Simulation summary

Calculations on TiO<sub>2</sub>:P (anatase, 4 P in place of Ti plus 1 vacant Ti site per 12 f.u.) (most stable of the configurations tested, unstressed, P1 space group, axes in the ideal anatase setting with a ≤ b) with GGA-PBEsol (remark: not checked against measurements; the anatase cell is partly reconstructed) yield a cell parameter a of 3.527 Å, a cell length b of 3.782 Å, a lattice parameter c of 10.378 Å, a V<sub>cell</sub>/Z of 34.53 Å^3 and a maximum deviation of the cell angles from 90° of 2.9 °. With GGA-PBEsol, we obtain for sphalerite-type ZnO with Mn occupying 16.7% of the cation sublattice (0 GPa, Zn<sub>40</sub>Mn<sub>8</sub>O<sub>48</sub> quasirandom supercell, single configuration) (remark: not checked against measurements; an electronic state is unsure) a unit-cell parameter a of 4.571 Å. With r²SCAN, we obtain for AlN, layered hexagonal, buckling suppressed by constraint, cation-site dopants Ca (8.33%) and Zr (8.33%) (ε<sub>xx</sub> = ε<sub>yy</sub> = +3% referred to the wurtzite phase's (0001) plane, one SQS realization, Al<sub>40</sub>Ca<sub>4</sub>Zr<sub>4</sub>N<sub>48</sub>) (remark: not checked against measurements) a unit-cell parameter a of 3.307 Å and a lattice constant c of 4.417 Å. Calculations on layered hexagonal (held flat) Al0.67Sc0.33N with Y on 16.7% of the cation sites (clamped to the wurtzite phase's (0001) plane at -1% biaxial strain, one quasi-random Al24Sc16Y8N48 cell) with r2SCAN+rVV10 (remark: not checked against measurements) yield a unit-cell parameter a of 3.370 Å and a lattice constant c of 4.666 Å. With RPBE, we obtain for Os (P63/mmc) an a-axis lattice constant of 2.765 Å and a lattice parameter c of 4.361 Å. Measurements on it find a = 2.735, c = 4.318 Å (hcp). Calculations on AlN, layered hexagonal, buckling suppressed by constraint, cation-site dopants Zn (16.7%) and Ti (16.7%) (ε<sub>xx</sub> = ε<sub>yy</sub> = -3% referred to the wurtzite phase's (0001) plane, one SQS realization, Al<sub>32</sub>Zn<sub>8</sub>Ti<sub>8</sub>N<sub>48</sub>) with GGA-PBEsol (remark: not checked against measurements) yield a unit-cell parameter a of 3.073 Å and a lattice constant c of 4.730 Å. With r²SCAN, we obtain for rock salt GaN with Sr on 4.17% of the cation sites and Ge on 4.17% of the cation sites (stress-free, one quasi-random Ga44Sr2Ge2N48 cell) (remark: not checked against measurements) a unit-cell parameter a of 4.273 Å. With LDA, we obtain for GaN, layered hexagonal, buckling suppressed by constraint, cation-site dopants Ca (4.17%) and Sn (4.17%) (0 GPa, Ga<sub>44</sub>Ca<sub>2</sub>Sn<sub>2</sub>N<sub>48</sub> quasirandom supercell, single configuration) (remark: not checked against measurements) a unit-cell parameter a of 3.324 Å and a lattice constant c of 4.663 Å. With LDA, we obtain for wurtzite ZnO with Li on 8.33% of the cation sites and Y on 8.33% of the cation sites (stress-free, one quasi-random Zn40Li4Y4O48 cell) (remark: not checked against measurements) a unit-cell parameter a of 3.239 Å and a lattice constant c of 5.105 Å. Calculations on cubic zinc-blende AlN with 4.17% of the cations substituted by Li and 8.33% by Si (0 GPa, Al<sub>42</sub>Si<sub>4</sub>Li<sub>2</sub>N<sub>48</sub> quasirandom supercell, single configuration) with LDA (remark: not checked against measurements) yield a unit-cell parameter a of 4.331 Å. Calculations on Sr,Nb-codoped polar orthorhombic ZrO<sub>2</sub> (Pca2₁) with 6.25% Sr and 12.5% Nb on the cation sites (0 GPa, Zr<sub>26</sub>Nb<sub>4</sub>Sr<sub>2</sub>O<sub>64</sub> quasirandom supercell, single configuration) with LDA (remark: not checked against measurements) yield a unit-cell parameter a of 5.218 Å, a b-axis length of 5.026 Å and a lattice constant c of 5.071 Å. Calculations on Nd/Al co-doped SrTiO<sub>3</sub> perovskite (3 Nd replacing Sr and 3 Al replacing Ti per 8 f.u.) (one SQS realization, zero-stress geometry, s.g. P1, a ≤ b ≤ c in pseudocubic notation) with LDA (remark: not checked against measurements) yield a cell parameter a of 3.784 Å, a cell length b of 3.791 Å, a lattice parameter c of 3.828 Å, a V<sub>cell</sub>/Z of 54.90 Å^3, an average M–X–M angle between connected octahedra of 166.5 ° and a maximum deviation of the cell angles from 90° of 0.3 °.